Simulation summary

1. C13H24N2O (P2/c): r2SCAN+rVV10 shifted to the HSE06 gap energy at which direct absorption first reaches 1 per micrometre 6.79 eV, theoretical offset of the absorption onset above the band gap 0.62 eV, energy at which direct absorption first reaches 10 per micrometre 7.00 eV, direct contribution to the absorption coefficient at 589 nm 0.00 per μm, limiting efficiency of a 0.5-micrometre-thick solar cell based on the direct absorption spectrum 0.0 %
2. Al2TeSe2 (I41md): r2SCAN+rVV10 shifted to the HSE06 gap energy at which direct absorption first reaches 1 per micrometre 3.44 eV, theoretical offset of the absorption onset above the band gap 0.15 eV, energy at which direct absorption first reaches 10 per micrometre 3.62 eV, direct contribution to the absorption coefficient at 589 nm 0.00 per μm, limiting efficiency of a 0.5-micrometre-thick solar cell based on the direct absorption spectrum 1.5 %
3. KZnGaBr4 (P2_1/m, No. 11): r2SCAN+rVV10 shifted to the HSE06 gap energy at which direct absorption first reaches 1 per micrometre 4.53 eV, theoretical offset of the absorption onset above the band gap 0.20 eV, energy at which direct absorption first reaches 10 per micrometre 4.71 eV, direct contribution to the absorption coefficient at 589 nm 0.00 per μm, limiting efficiency of a 0.5-micrometre-thick solar cell based on the direct absorption spectrum 0.0 %
4. KCr(CO3)2 (R-3, No. 148): r2SCAN+U shifted to the HSE06 gap energy at which direct absorption first reaches 1 per micrometre 4.82 eV, theoretical offset of the absorption onset above the band gap 0.09 eV, energy at which direct absorption first reaches 10 per micrometre 4.89 eV, direct contribution to the absorption coefficient at 589 nm 0.00 per μm, limiting efficiency of a 0.5-micrometre-thick solar cell based on the direct absorption spectrum 0.0 %